Simulation summary

Within DFT (PBE), a (001) slab of bcc molybdenum (6.3 Å slab) is found to have a density of states within about 0.2 eV of the Fermi energy of 1.260 states/eV per atom.

Within DFT (PBE), the (10-10) surface of NiAs-type NiTe (space group P63/mmc) (13.8 Å film) is found to have a density of states within about 0.2 eV of the Fermi energy of 0.651 states/eV per atom.

A (100) slab of D022 TaPd3 (space group I4/mmm) (7.9 Å slab) was studied in r2SCAN+rVV10, where its density of states within about 0.2 eV of the Fermi energy equals 0.775 states/eV per atom.

Within DFT (PBEsol), a (110) slab of cubic CoFe (space group Pm-3m) (8.0 Å slab) is found to have a density of states within about 0.2 eV of the Fermi energy of 0.706 states/eV per atom, a spin polarization near EF of -55.65 % and a largest on-site spin moment of 2.826 μB.

A (010) slab of orthorhombic TiGeSi (space group Fdd2) (10.7 Å slab) was studied in DFT (PBE), where its density of states within about 0.2 eV of the Fermi energy equals 0.627 states/eV per atom.

Within revPBE, a (110) slab of tetragonal MoGeSi (space group I4mm) (4.6 Å slab) is found to have a density of states within about 0.2 eV of the Fermi energy of 0.665 states/eV per atom.

Within MS2, NiAs-type vanadium phosphide is found to have a density of states within about 0.2 eV of the Fermi energy of 0.582 states/eV per atom and a Fermi velocity averaged over the Fermi surface of 2.443 10⁵ m/s.

A (001) slab of monoclinic titanium aluminide (TiAl) (space group C2/m) (8.6 Å slab) was studied in DFT-LDA, where its density of states within about 0.2 eV of the Fermi energy equals 0.945 states/eV per atom.

A (101) slab of tetragonal Th2Ag (space group I4/mcm) (11.3 Å slab) was studied in DFT (PBEsol), where its density of states within about 0.2 eV of the Fermi energy equals 1.395 states/eV per atom.

Within DFT-LDA, trigonal Ge6SiC (space group P3m1) is found to have a density of states within about 0.2 eV of the Fermi energy of 0.068 states/eV per atom.

Within DFT (PBE), a (110) slab of α-tantalum (11.6 Å slab) is found to have a density of states within about 0.2 eV of the Fermi energy of 1.361 states/eV per atom.

Within DFT (PBE), the (110) surface of fluorite-type LuH2 (space group Fm-3m) (3.5 Å film) is found to have a density of states within about 0.2 eV of the Fermi energy of 0.276 states/eV per atom.

Within DFT (PBEsol), a (110) slab of rock-salt hafnium nitride (6.4 Å slab) (remark: doubtful) is found to have a density of states within about 0.2 eV of the Fermi energy of 0.396 states/eV per atom.

A (10-10) slab of trigonal CV2 (space group P-3m1) (7.5 Å slab) was studied in DFT (PBEsol), where its density of states within about 0.2 eV of the Fermi energy equals 1.051 states/eV per atom.

monoclinic ordered HfS0.5SeTe0.5 (space group Pm) was studied in DFT-LDA, where its density of states within about 0.2 eV of the Fermi energy equals 0.103 states/eV per atom.

Within DFT (PBEsol), a (11-20) slab of trigonal Li2F (space group P-3m1) (4.3 Å slab) is found to have a density of states within about 0.2 eV of the Fermi energy of 0.243 states/eV per atom.

Within DFT (PBEsol), a (010) slab of orthorhombic ordered W0.5Mo0.5Si2 (space group Cmmm) (7.8 Å slab) is found to have a density of states within about 0.2 eV of the Fermi energy of 0.506 states/eV per atom.

Within DFT (PBE), monoclinic rhodium silicide (RhSi) (space group P21/c) is found to have a density of states within about 0.2 eV of the Fermi energy of 0.099 states/eV per atom.

Within DFT-LDA, a (11-20) slab of rhombohedral CoPt2NiSi2 (space group R3m) (3.9 Å slab) is found to have a density of states within about 0.2 eV of the Fermi energy of 0.804 states/eV per atom.

Within DFT-LDA, a (0001) slab of trigonal Fe2Ni (space group P-3m1) (12.1 Å slab) is found to have a density of states within about 0.2 eV of the Fermi energy of 1.282 states/eV per atom, a spin polarization near EF of -66.63 % and a largest on-site spin moment of 3.037 μB.

tetragonal SrPd2As2 (space group I4/mmm) was studied in PBE+rVV10L, where its density of states within about 0.2 eV of the Fermi energy equals 0.406 states/eV per atom.

A (11-20) slab of rhombohedral ordered CdS0.5Se0.5 (space group R-3m) (5.9 Å slab) was studied in DFT (PBE) (remark: doubtful), where its density of states within about 0.2 eV of the Fermi energy equals 0.391 states/eV per atom.

A (10-10) slab of rhombohedral TaAl (space group R-3m) (6.8 Å slab) was studied in DFT (PBEsol), where its density of states within about 0.2 eV of the Fermi energy equals 0.842 states/eV per atom.

The (001) surface of Ag2Al3 (space group C2/m) (5.0 Å film) was studied in r2SCAN meta-GGA, where its density of states within about 0.2 eV of the Fermi energy equals 0.420 states/eV per atom.

Within DFT-LDA, an atomically thin sheet of orthorhombic ordered W0.5Mo0.5Te2 (space group Pmn21) (1-layer-thick film) is found to have a density of states within about 0.2 eV of the Fermi energy of 0.194 states/eV per atom.

A (001) film of TiSi2 (about 8 Å thick, with Nb for the outermost Ti) was studied in DFT (PBEsol), where its density of states within about 0.2 eV of the Fermi energy equals 0.765 states/eV per atom.

Within DFT (PBEsol), a (110) slab of tetragonal CoAgAl2 (space group P4/mmm) (4.0 Å slab) is found to have a density of states within about 0.2 eV of the Fermi energy of 0.681 states/eV per atom.

A (110) slab of orthorhombic ScTaGa2As2 (space group F222) (8.8 Å slab) was studied in DFT (PBEsol), where its density of states within about 0.2 eV of the Fermi energy equals 0.280 states/eV per atom.

MoRu (space group P-6m2) was studied in DFT (PBE), where its density of states within about 0.2 eV of the Fermi energy equals 0.940 states/eV per atom and its Fermi velocity averaged over the Fermi surface equals 4.818 10⁵ m/s.

LiYGa4 (space group P-6m2) was studied in r2SCAN meta-GGA, where its density of states within about 0.2 eV of the Fermi energy equals 0.078 states/eV per atom.

The (100) surface of Cu3Si (space group I4/mmm) (3.6 Å film) was studied in DFT (PBE), where its density of states within about 0.2 eV of the Fermi energy equals 0.376 states/eV per atom.

A (001) slab of rock-salt indium nitride (space group Fm-3m) (4.7 Å slab) was studied in r2SCAN meta-GGA, where its density of states within about 0.2 eV of the Fermi energy equals 0.118 states/eV per atom.